Calculated properties

| Crystal | Space group | System | Theory | Remark | Result |
|---|---|---|---|---|---|
| In$_2$AlAs$_3$ | I4/mmm, tetragonal | - | MACE-MPA-0 (machine-learned potential) | - | atomic volume 21.9 Å^3/atom |
| Hf$_2$Zr$_2$NbS$_{10}$ | P3m1, trigonal | - | LDA | - | DOS within ~0.4 eV of E$_F$ 0.201 states/eV per atom |
| Sr2MgPBi | P4/mmm | - | PET-MAD-S 1.6 (machine-learned potential) | - | heat of formation -0.92 eV per atom |
| LuOH | F-43m | - | MACE-MPA-0 (machine-learned potential) | - | atomic volume 11.3 Å^3/atom |
| NbMo$_5$ | Cmmm, orthorhombic | - | HSE06 | - | calculated band-gap energy 0.00 eV |
| Ba$_2$LaAcO$_4$Br$_2$ | Amm2, orthorhombic | - | PBEsol | - | optical transition energy (median) 7.702 eV |
| CH$_3$N$_3$O$_2$S | P-1, triclinic | - | DSH | - | calculated min. direct gap 8.287 eV |
| ScIrCoGe | F-43m, cubic | under 15 GPa pressure | CHGNet 0.3.0 (machine-learned potential) | - | atomic volume 13.6 Å^3/atom |
| CaPdBN | P4/nmm, tetragonal | - | rMS-RPBEl | - | atomic volume 13.7 Å^3/atom |
| RbScS$_2$ | P6$_3$/mmc, hexagonal | lattice parameters set to CsScS$_2$ values | mTASK | - | calculated min. direct gap 3.787 eV |
| Pt$_2$PdFe$_9$ | P4/mmm, tetragonal | under uniaxial strain of -1% in the [001] direction | r²SCAN | - | DOS within ~0.4 eV of E$_F$ 0.856 states/eV per atom; degree of spin polarisation around E$_F$ -68.49 %; maximum local spin moment 2.980 Bohr magnetons |
| ordered Sn$_{0.8}$Si$_{0.2}$C | R3m, rhombohedral | lattice parameters set to Ge$_4$SiC$_5$ values | rev-vdW-DF2 | - | DOS within ~0.2 eV of E$_F$ 0.249 states/eV per atom |
| ordered SrSi$_{0.5}$Ge$_{0.5}$H$_6$ | R-3m, rhombohedral | under biaxial strain of +2.4% in the (0001) plane | r²SCAN | - | conduction-band effective mass 0.33 mₑ |
| ScFeC$_2$ | Amm2, orthorhombic | lattice parameters set to ErFeC$_2$ values | PBEsol+SOC | - | magnetization M 0.18 μ_B/atom |
| Mg3Y3AgCuZn | P-6 | - | r²SCAN | - | DOS within ~0.2 eV of E$_F$ 0.789 states/eV per atom |
| BeHg$_3$S$_4$ | P-43m, cubic | - | DSH | - | calculated min. direct gap 1.561 eV; optical transition energy (median) 5.602 eV |
| Fe$_2$Co | P-3m1, trigonal | - | PBEsol+SOC | - | magnetization M 2.26 μ_B/atom |
| Y$_4$AsSb$_2$Se | Imma, orthorhombic | Imma site ordering, fraction of unlike pairs = 62% | PBEsol | - | DOS within ~0.4 eV of E$_F$ 0.259 states/eV per atom; arithmetic mean of the Voigt and Reuss shear moduli 45.84 GPa; Hill-averaged Young's modulus 113.9 GPa; highest Γ-point phonon frequency of the simulation cell 209.6 cm-1; configurational energy (P2/m ordering taken as zero) 21.43 meV/atom; Voigt-Reuss-Hill Poisson ratio ν$_{VRH}$ 0.242 |
| SrZn$_4$Sb$_4$ | I4/m, tetragonal | - | GAM | doubtful: it includes the strain energy of another functional's geometry | heat of formation 0.13 eV per atom |
| TiGeO$_4$ | Cmmm, orthorhombic | - | PBEsol | - | atomic volume 9.9 Å^3/atom |
| YScFe$_2$CGe$_2$ | Cm, monoclinic | - | PBEsol | - | atomic volume 14.8 Å^3/atom |
| ZrIr$_6$Al | P4/mmm, tetragonal | under uniaxial strain of -1% in the [001] direction | BLYP | - | DOS within ~0.2 eV of E$_F$ 0.834 states/eV per atom |
| Ti$_2$NbMo$_3$ | R-3m, rhombohedral | - | r²SCAN | - | B$_0$ 188 GPa |
| Ge$_2$N$_2$O | Imm2, orthorhombic | - | PBEsol | - | maximum first-shell bond length around oxygen 1.767 Å |
| oxygen | P4$_2$/mnm, tetragonal | under 2 GPa pressure | LDA | - | magnetization M 0.98 μ_B/atom |
| SrCa$_4$Mg | P4/mmm, tetragonal | - | PBEsol | - | elastic constant C$_{33}$ 19.85 GPa; elastic constant C$_{44}$ 14.00 GPa; Voigt-Reuss-Hill Poisson ratio ν$_{VRH}$ 0.320; longitudinal sound velocity v$_l$ (polycrystalline) 3.844 km s⁻¹; speed of sound (shear waves, polycrystal) 1.978 km s⁻¹; Debye temperature from elastic constants 194.4 K |
| RhPdAs | P-62m, hexagonal | under uniaxial strain of +2% in the [0001] direction | HSE06 | - | calculated band-gap energy 0.00 eV |
| cobalt mononitride | P-6m2, hexagonal | - | r²SCAN | - | atomic volume 7.9 Å^3/atom |
| ScWN3 | R3c | - | RPA@r2SCAN | - | heat of formation -0.93 eV per atom |
| Pt10NiPd | P2/m | - | EAM (force field) | - | lowest zone-center optical phonon frequency (negative if imaginary) -40.57 cm-1 |
| BaMoSe$_3$ | P6$_3$/mmc, hexagonal | under 3 GPa pressure | r²SCAN | - | atomic volume 24.8 Å^3/atom |
| Ta5BSn3 | P63/mcm | - | SevenNet-0 (machine-learned potential) | - | lowest zone-center optical phonon frequency (negative if imaginary) 35.43 cm-1 |